First-principles data

A 2D slab of NbV3Te8 [R-3m] (layer count 1) was studied in r²SCAN+D3(BJ), where its formation energy from the elements equals -0.34 eV per atom.

Within LDA, Zr3PtRhPdAlIn2 [Pm] (remark: doubtful: it includes the strain energy of another functional's geometry) is found to have a formation energy from the elements of -0.82 eV per atom.

ordered Cd0.5Zn0.5S [P-4m2] was studied in MS-B86bl (remark: doubtful: it includes the strain energy of another functional's geometry), where its formation energy from the elements equals -0.62 eV per atom.

Within PBEsol, Ba3SrAu4Sn4 [C2/m] is found to have a formation energy from the elements of -0.69 eV per atom.

Sc2RuZn4 [P4/nmm] was studied in PET-OMat-S (machine-learned potential), where its formation energy from the elements equals -0.37 eV per atom.

CoPt2Cu4 [Immm] was studied in PET-OMat-S (machine-learned potential), where its formation energy from the elements equals -0.03 eV per atom.

Within HSE06, ZrNb2MoN4 [P3m1] (remark: doubtful: it includes the strain energy of another functional's geometry) is found to have a formation energy from the elements of -1.06 eV per atom.

Within rev-vdW-DF2, Cu2ZrSe3 [P21/m] is found to have a formation energy from the elements of -0.72 eV per atom.

Within MS-B86bl, AsNbO4 [P-1] (remark: doubtful: it includes the strain energy of another functional's geometry) is found to have a formation energy from the elements of -1.90 eV per atom.

Fe3Co2Pt [P-3m1] was studied in r²SCAN, where its formation energy from the elements equals -0.20 eV per atom.

MgCdHg2Te4 [R3m] was studied in WC (remark: doubtful: it includes the strain energy of another functional's geometry), where its formation energy from the elements equals -0.35 eV per atom.

LiCr2IO6 [R3] was studied in RPA@r²SCAN (remark: doubtful: it includes the strain energy of another functional's geometry), where its formation energy from the elements equals -1.51 eV per atom.